DFT results

formula  symmetry  system  measured  theory  result
bcc cobalt  -  -  saturation moment per atom 1.41 μB (bcc)  GGA-PBEsol  magnetization M 1.7 μ_B/atom
CuPt-ordered GaAlAs2  -  -  -  MACE-MPA-0 (machine-learned potential)  mean atomic volume 24 Å^3/atom
MgMn2V2O8  Amm2  -  -  PBE+U  magnetization M 0.0 μ_B/atom
Al3 Ga2 N6 Y1  Cm  -  -  PET-OMat-S (machine-learned potential)  frequency of the lowest Γ-point optical mode (negative values denote imaginary frequencies) 105.0 1/cm
PbZrN2  P3m1  at 3 GPa  -  HSEsol  calculated VBM–CBM gap 1.2 eV
Ga1 Sb1 Se2 Te1  Pm  -  -  PBE+D3(BJ)  lattice constant a 6.909 angstrom; length of lattice vector b 3.914 angstrom; unit-cell edge length c 9.636 angstrom; theoretical density 6.246 g cm⁻³; mean nearest-neighbor separation 2.743 angstrom; lattice angle β of the conventional cell 103.2 deg
zinc telluride  P6_3mc  [11-20] axis strained uniaxially by +0.75%  -  MACE-MPA-0 (machine-learned potential)  strain energy per atom 0.292 meV per atom; applied uniaxial stress (σ > 0 for tension) 0.418 GPa
Cd1 O6 Zn5  Amm2  -  -  PBE+D3(BJ)  formation energy from the elements -1.1 eV atom⁻¹